First-principles data

We ran r2SCAN meta-GGA on monoclinic MoRhPt3 (space group Cm) and found that its electrons per atom (filled shells, Mo 4d) is 5.1, its band centre from the Fermi level (filled shells, Mo 4d) is -3.57 eV, its electrons per atom (filled shells, Rh 4d) is 8.2, its band centre from the Fermi level (filled shells, Rh 4d) is -3.07 eV, its electrons per atom (filled shells, Pt 5d) is 8.9 and its band centre from the Fermi level (filled shells, Pt 5d) is -4.01 eV.

When orthorhombic LaMn2CmO6 (space group Pmc21) is calculated with r2SCAN+U, the quadrupole coupling size (Mn) is 6.01 MHz and the highest NQR line (Mn) is 1.78 MHz.

When orthorhombic La2ZrSe5 (space group Pnma) is calculated with r2SCAN+SOC, the valence spin splitting is 0.00 meV, the valence spin splitting coefficient α is 0.00 eV Å, the conduction spin splitting is 0.00 meV and the conduction spin splitting coefficient α is 0.00 eV Å.

When orthorhombic RuCuZn6 (space group Cmmm) is calculated with r2SCAN meta-GGA, the interband ε2 (0.5 eV) is 64, the interband ε2 (0.75 eV) is 51, the interband ε2 (1 eV) is 38, the interband ε2 (1.25 eV) is 25, the interband ε2 (1.5 eV) is 21 and the interband ε2 (2 eV) is 16.

When hexagonal AuRhO2 (space group P63/mmc) is calculated with r2SCAN meta-GGA, the distance to the next valence band is 0.00 eV.

We ran r2SCAN+U on monoclinic CaLaCuFeO6 (space group Pc) and found that its net magnetic moment is 0.00 μB per atom.

We ran r2SCAN+U shifted to the HSE06 gap on monoclinic Ca12Co7ScO24 (space group C2) and found that its refractive index at long wavelengths is 2.15, its electronic permittivity is 4.64, its refractive index at 589 nm is 2.54, its birefringence at long wavelengths is 0.223, its birefringence at 589 nm is 0.431 and its onset of direct absorption at 1 per μm is 2.13 eV.

When Rb2KCrF6 (space group Fm-3m) is calculated with r2SCAN+SOC, the orbital moments (spins along a, Cr) is -0.025 μB.

When BaPd5Ga3 (space group Cmcm) is calculated with r2SCAN meta-GGA, the interband ε2 (3 eV) is 8.6 and the interband ε2 (5 eV) is 4.4.

We ran r2SCAN+rVV10 shifted to the HSE06 gap on orthorhombic Na3BaSr2Bi3 (space group Amm2) and found that its refractive index at long wavelengths is 3.17, its electronic permittivity is 10.0, its refractive index at 589 nm is 4.25, its birefringence at long wavelengths is 0.012, its birefringence at 589 nm is 1.445 and its onset of direct absorption at 1 per μm is 1.07 eV.

When orthorhombic Ba2YInS5 (space group Cmc21) is calculated with r2SCAN+rVV10, the elastic constant (C44) is 24.7 GPa, the elastic constant (C55) is 36.2 GPa and the elastic constant (C66) is 30.7 GPa.

We ran r2SCAN+rVV10 shifted to the HSE06 gap on monoclinic C10H16Ga2 (space group P21/c) and found that its refractive index at long wavelengths is 1.79, its electronic permittivity is 3.19, its refractive index at 589 nm is 1.83, its birefringence at long wavelengths is 0.133, its birefringence at 589 nm is 0.151 and its Abbe number is 26.